formula, symmetry, case, theory, remark, result
"interfacial Zr in the Rh(111)/Al₂O₃(0001) coincidence interface (alpha polymorph of Al₂O₃, Al-terminated)", -, "substituting on the most open Rh site, one solute atom per 0.75 nm², matched at 3:1 surface cells, rotated by 30°, Al2O3 strained by -2.2% and -2.2%", DFT (r2SCAN), "not checked against measurements; an idealized interface, with no sites tried inside the Al2O3; the cell's two interfaces act on each other across the thin layer; a lower structure may exist; a lower, rearranged form isn't counted; the host has moments that may be an artifact", "solute segregation energy, referenced to a substitutional site in bulk Rh (negative values favour segregation) -0.37 eV"
initially bare m-WO₃(001) after adsorption of 3.7 HCl/nm², -, 1.08 nm² cell, HSE06//r2SCAN+rVV10, -, surface-modification-induced change in vacuum level relative to the electrostatic potential at the slab center 0.53 eV
α-cristobalite SiO₂(101) at a hydroxyl coverage of 4.9 nm⁻² (one OH per silanol Si), -, "reaction O-SiMe2Cl* + H2O → O-SiMe2(OH)* + HCl (co-reactant's ligand exchange; following O-H* + SiMe2Cl2 → O-SiMe2Cl* + HCl; the grafted Si is bonded to one O of the surface), 1.63 nm² cell", r2SCAN+rVV10, not checked against measurements, "pre-reaction adsorption energy (negative = energetically favorable) -0.75 eV; energy of the separated products relative to the separated reactants -0.20 eV; reaction energy ΔE_r before product desorption, referenced to the separated reactants -0.69 eV; desorption energy of the gas-phase product 0.49 eV"
clean (1̄11) face of m-HfO₂, -, "reaction AlMe2* → AlMe* + Me* (further dissociation; following AlMe3 → AlMe2* + Me*; the grafted Al is bonded to two O of the surface), 1.31 nm² cell", rev-vdW-DF2//r2SCAN+rVV10, not checked against measurements, "reaction energy 0.84 eV; reaction energy (to the product, at the best site found) 0.74 eV"
AlN(0001) with 75% F coverage relative to the top-layer Al sites, -, "B atom (bonded to 3 Cl, and to F of the surface) of intact adsorbed BCl3, coverage 1.00 per nm²", HSE06 ΔSCF on r2SCAN+rVV10 geometries, not checked against measurements; the slab has an unscreened polarization field; a bond of the surface opens, "B 1s XPS peak shift in binding energy, referenced to B with 3 bonded Cl neighbours in BCl₃ vapour 0.48 eV"
CH3COOH/NiO(100) (clean surface), -, "coverage 0.73 per nm², reacted: split into C2H3O2 (on Ni) and H (on O), 1 O-H bond opened", r2SCAN+rVV10, not checked against measurements; no Hubbard U; other products may be lower, reactive adsorption energy relative to the gas-phase molecule (negative = exothermic) -1.43 eV
one CO molecule on free-standing trigonal-prismatic (1H) monolayer MoS₂ with a single-ring pore of three Mo and three S columns, -, -, r2SCAN+rVV10, r2SCAN+rVV10 missed its lab check on the few such cases measured; the empty sheet may be in a higher spin state; the molecule can also react with the sheet, physisorption energy (negative if bound) -0.130 eV
"SnS-type single-layer PbSnSSe (top sublayer Sn + Se, bottom sublayer Pb + S)", -, "in a form with the polar displacement along the diagonal, on its own relaxed lattice", r2SCAN+rVV10, not checked against measurements, energy relative to the polar phase 1.25 meV per 4-atom cell
O dangling bond (backed by one Al) with added H near the interface of amorphous Al2O3 on monolayer WSe2, -, 1.0 Å into the amorphous Al2O3 from interface 2, r2SCAN+rVV10, one site in one model; a nearby site is lower; a lower state of another sort isn't counted; includes a wider rearrangement of the stack; the defect moves or rebonds away from this site; a lower structure may be missing; not checked against measurements, binding energy (positive if bound) relative to interstitial H 4.8 Å into the amorphous Al2O3 (Fermi level at the VBM of monolayer WSe2) 1.77 eV; binding energy (positive if bound) relative to interstitial H 4.8 Å into the amorphous Al2O3 (Fermi level at mid-gap of monolayer WSe2) 1.77 eV; binding energy (positive if bound) relative to interstitial H 4.8 Å into the amorphous Al2O3 (Fermi level at the CBM of monolayer WSe2) 1.49 eV
aqueous cleavage of the B-O bond of B(OH)F-OSi(OH)3 (a cluster model of borosilicate glass) by F⁻ with NH4⁺, -, "3 further explicit waters, etchant at 1 mol/L, its parts already together, associative path", LC-ωPBE-D3(BJ)/SMD//B3LYP-D4, this method missed its lab check, "G_rel of the reactant complex (RC) at 25 °C, with the infinitely separated reactants set to zero 12.8 kJ mol⁻¹; G(first intermediate, adduct) − G(separated reactants) at 25 °C -26.6 kJ mol⁻¹; G(INT2, adduct) − G(separated reactants) at 25 °C 31.4 kJ mol⁻¹; relative Gibbs energy of the post-reaction complex (25 °C, separated reactants as zero) -20.2 kJ mol⁻¹"
a single Si adatom on Ta(100), -, -, RPBE, not checked against measurements, adsorption energy relative to the free atom (negative = bound) -6.226 eV
amorphous Ga-Zn mixed oxide with a molar Ga-to-Zn ratio of 1:2, -, "Zn atom (with a share of the trapped electrons; neighbours O at 2.02, 2.06 and 2.10 Å; nearest metal Ga at 2.44 Å; 3.83 Å from the defect) at interstitial H (charge -1; as a hydroxyl; nearest metals Ga at 2.3 Å, Ga at 2.5 Å, Ga at 2.5 Å, Zn at 3.0 Å and Zn at 3.5 Å)", DFT (r2SCAN), "such values missed their lab check; a learned potential made the glass; metals trap two of the electrons, and in HSE06 such forms are almost never as stable as charge +1", ⁶⁷Zn NMR quadrupolar coupling parameter C_Q 29.3 MHz; asymmetry η_Q of the quadrupole coupling tensor 0.37
interstitial H near the interface of Si2N2O on Si(001), -, "1.0 Å into the Si from interface 1, bonded to 1 Si at charge +1, bonded to 1 Si at charge -1, Fermi level at the VBM of Si, against H2 molecules", HISS, one site in one model; not checked against measurements, ΔH_f (q = 0) 1.21 eV
the reaction Al(CH3CH(CH2)CH3)Br2* → Al(CH3CH(CH2)CH3)Br* + Br* on Al-terminated D023-ZrAl3(110), -, -, harmonic transition-state theory on r2SCAN+rVV10//rev-vdW-DF2, the same calculation in rev-vdW-DF2 missed its lab check on barriers, "log10(k_f/s⁻¹) at 200 °C 11.9; log10(k_f/s⁻¹) at 300 °C 12.0; log10(k_f/s⁻¹) at 400 °C 12.0; lg(k_rev/s⁻¹) at 300 °C, site-normalised, unit coverages 10.6; log10 of the reactive uptake coefficient per gas-surface collision at T = 300 °C 0.0"
GaP, #216, "nickel interstitial at the Ga-core Lomer edge dislocation, Burgers vector 1/2⟨110⟩, line along ⟨110⟩, glide plane (001), core structure: 5/7 ring, one defect per 15.4 Å of line", DFT (r2SCAN), this method missed its lab check in Si; the crystal between the cell's cores is strongly sheared, "defect–dislocation interaction energy at defect charge q = 0, with attraction counted as positive 0.70 eV"
the reaction CH3CH(CH3)OH* → CH3CH(CH3)O* + H* on Ru(0001) precovered with 2.9 CH2CHCH2 per nm², -, 1.02 nm² cell, harmonic transition-state theory on RPBE//rev-vdW-DF2, "may be too fast, as any rise to the separated fragments isn't counted; the reactant is unbound in this method, so this means little", log10(k_f/s⁻¹) at 200 °C 7.6; log10(k_f/s⁻¹) at 300 °C 8.5; log10(k_f/s⁻¹) at 400 °C 9.2